{"formula": "V₃Ir₇", "sg": "C2/m, no. 12", "xc": "DFT-r2SCAN", "states at the Fermi level [per eV per atom]": 0.68}
{"formula": "SrMg₃In", "sg": "P2₁/m, no. 11", "xc": "DFT-r2SCAN", "states at the Fermi level [per eV per atom]": 0.46}
{"formula": "Zr5Co4Ni", "sg": "P4/mmm", "xc": "DFT-r2SCAN", "states at the Fermi level [per eV per atom]": 0.73}
{"formula": "CaZn₂GaGe", "sg": "Imm2, no. 44", "xc": "DFT-r2SCAN", "states at the Fermi level [per eV per atom]": 0.18}
{"formula": "Cs₂Zn₃GeAs₄", "sg": "C222, no. 21", "xc": "r2SCAN+rVV10", "states at the Fermi level [per eV per atom]": 0.080}
{"formula": "Zr₆FeS₂", "sg": "Pnnm, no. 58", "xc": "DFT-r2SCAN", "states at the Fermi level [per eV per atom]": 0.71}
{"formula": "Sc₅Ru₄Hg", "sg": "P4/mmm, no. 123", "xc": "DFT-r2SCAN", "states at the Fermi level [per eV per atom]": 0.58}
{"formula": "RaLa₂Mn₂O₇", "sg": "I4/mmm, no. 139", "xc": "r2SCAN+U", "states at the Fermi level [per eV per atom]": 0.081}